{"formula": "monoclinic ZrO2", "sg": "P21/c", "case": "C on O's site next to Sc on Zr's site, charge 0, spin 1/2, on the O site with 3 Zr at a mean 2.09 Å, about C1 symmetry, nucleus: Zr with 6 O at 2.04 to 2.34 Å and 1 C at 2.41 Å, 2.41 Å from the atom with the most spin", "xc": "HSE", "remark": "this charge is never the stable one", "f component of the site's PAW-sphere spin magnetisation [electrons]": 0.001}
{"formula": "amorphous Ga-Zn oxide (Ga:Zn = 2:1)", "case": "O atom (bonded to 2 Ga and 1 Zn; 1.56 Å from the defect) at interstitial H (charge -1; as a hydroxyl; nearest metals Ga at 2.3 Å, Zn at 2.4 Å, Ga at 2.5 Å, Ga at 2.5 Å and Zn at 2.7 Å)", "xc": "r²SCAN", "remark": "such values missed their lab check; a learned potential made the glass; metals trap two of the electrons; includes a lasting rearrangement of the glass; the sign means little, as η is near 1", "¹⁷O C_Q [MHz]": -3.66, "asymmetry parameter η of the electric field gradient tensor": 0.95}
{"formula": "amorphous-phase Al2O3, θ(F) = 7.2 nm⁻²", "case": "ligand transfer F* + GaCl3 → Cl* + GaFCl2, which hands Cl to a top Al atom (originally bonded to 2 O and 2 F), 1.11 nm² cell", "xc": "RPBE//r2SCAN+rVV10", "remark": "not checked against measurements; one patch of a glass that a learned potential made; the surface is metastable, as it has a lower form", "adsorption energy E_ads prior to reaction, with negative values for exothermic adsorption [eV]": -0.40, "net reaction energy including product desorption, relative to the separated reactants [eV]": 0.62, "energy of the adsorbed product state with respect to the separated reactants [eV]": 0.57, "desorption energy of the volatile product [eV]": 0.05}
{"formula": "isolated Cl adatom on the bare TaC(100) surface", "xc": "r2SCAN+rVV10", "remark": "this method missed its lab check on barriers", "lowest hopping diffusion barrier [eV]": 0.528}
{"formula": "amorphous indium zinc oxide with an atomic In:Zn ratio of 1:5", "case": "Zn atom (bonded to 4 O; 2.23 Å from the defect) at interstitial H (charge +1; as a hydroxyl; nearest metals Zn at 2.2 Å, Zn at 2.3 Å, Zn at 2.5 Å, Zn at 2.8 Å and Zn at 2.9 Å)", "xc": "HSE06 on r2SCAN geometries", "remark": "such values missed their lab check; a learned potential made the glass; the sign means little, as η is near 1", "⁶⁷Zn quadrupolar coupling constant C_Q [MHz]": -21.1}
{"formula": "regular Si–O bond in the interfacial region of Si4O5N2 on Si(001)", "case": "1.4 Å into the amorphous Si4O5N2 from interface 1, total charge 0, reaction: among the atoms of Si-O + H2O, a step that breaks O-H and forms Si-O and O-H", "xc": "HSE", "remark": "one path at one site in one model; an end point may not be fully relaxed; not checked against measurements", "reaction energy ΔEr (EFS − EIS) [eV]": 0.92}
{"formula": "MoC", "sg": "P-6m2", "case": "Ni migration by the vacancy mechanism, on C's site, paired with a vacancy of C, rich limits set by the pure elements or spontaneous vacancies, ignoring other compounds", "xc": "RPBE on r2SCAN geometries", "remark": "the same calculation in r2SCAN missed its lab check; diffusion in real samples may be far faster", "Q with thermal equilibrium vacancies (Mo-rich limit) [eV]": 2.96, "Q with thermal equilibrium vacancies (C-rich limit) [eV]": 3.33}
{"formula": "pyridine adsorbed on Ge(100)-(2×1), with one SH and one H on each dimer, and every SH on the same side of the row", "case": "coverage 0.78 per nm², intact", "xc": "rev-vdW-DF2//r2SCAN+rVV10", "remark": "not checked against measurements; at best metastable, as a reacted form is lower in r2SCAN+rVV10", "adsorbate binding energy Eb (more negative = stronger binding) [eV]": -0.56}
{"formula": "AlN(10-10) (clean surface)", "case": "C atom (in C9H17N2Zr; bonded to H, 2 C and Zr; one of 5 alike) of reacted ZrCp(NMe2)3 (split into C9H17N2Zr (on Al and N) and C2H6N (on Al)), coverage 0.59 per nm²", "xc": "PBEsol ΔSCF on r2SCAN+rVV10 geometries", "remark": "not checked against measurements; other products may be lower", "ΔEB(C 1s) relative to C(H, 2 C, Zr) in gaseous ZrCp(NMe2)3 [eV]": 0.31}
{"formula": "the aqueous cleavage of the Si-O bond of Si(CH3)2-O in the ring Si(CH3)2O(SiH2O) (a cluster model of a low-k organosilicate) by HF with H3O⁺", "case": "3 further explicit waters, etchant at 1 mol/L, its parts already together, associative path", "xc": "ωB97M-V/SMD//B3LYP-D4", "remark": "this method missed its lab check", "electronic complexation energy (reactant complex minus separated reactants) [kJ/mol]": -37.4, "ΔEel(separated reactants → TS1, Si–F formation + H transfer) [kJ/mol]": -27.4, "electronic energy of adduct IM1 with respect to the separated reactants [kJ/mol]": -37.0, "electronic energy of the second transition state (hydrogen transfer) with respect to the isolated reactants [kJ/mol]": -29.0, "INT2 (adduct) electronic energy relative to infinitely separated reactants [kJ/mol]": -37.2, "TS3 electronic energy (Si-O bond breaks, vs. free reactants) [kJ/mol]": -34.8}
{"formula": "MgZnO2", "sg": "Pmc21", "case": "interstitial Mo, an ordered alloy", "xc": "DD-RSH-CAM", "remark": "a lower state may be missing; the guest may have taken a host atom's site; this method missed its lab check on levels", "no-phonon line energy for hole trapping by the defect in charge state +3 [eV]": 2.89, "relaxation energy for hole capture in charge state +3 [eV]": 1.66, "emission maximum assuming radiative hole capture by a center of charge +3 [eV]": 1.23, "luminescence band width at room temperature for capture of a hole by the defect with charge +3 [eV]": 0.85}
{"formula": "amorphous Ga-Zn oxide (Ga:Zn = 1:1)", "case": "O atom (bonded to 2 Ga and 2 Zn; 3.05 Å from the defect) at an O vacancy (charge 0; the missing O was bonded to 1 Ga and 2 Zn; nearest metals Ga at 1.4 Å, Zn at 1.5 Å, Zn at 1.8 Å, Ga at 3.3 Å and Ga at 3.4 Å)", "xc": "r²SCAN", "remark": "not checked against measurements; a learned potential made the glass; with the core hole its sign may differ", "initial-state O 1s binding energy relative to the average for oxygen in the defect-free film [eV]": 0.49, "O 1s BE shift (initial state only, same atom, defective minus pristine) [eV]": -0.14}